{"compound": "gold silver germanide Au4Ag4Ge", "space_group": "I4/mmm, tetragonal", "method": "hybrid DFT (HSE06)", "calculated band gap [eV]": 0.00}
{"compound": "Mo", "system": "ε_biax = -2.25% in the (111) plane", "method": "M06-SX", "calculated band gap [eV]": 0.00, "observed": "unstrained Mo (Im-3m): band gap = 0 eV (a metal, no gap)"}
{"compound": "CdKCl2Br", "space_group": "P4/mmm, tetragonal", "method": "hybrid DFT (HSE06)", "calculated band gap [eV]": 2.67}
{"compound": "copper zirconium phosphide CuZrP2", "space_group": "P4/nmm, tetragonal", "system": "under 6 GPa pressure", "method": "r2SCAN+D3(BJ)-ATM", "calculated band gap [eV]": 0.00}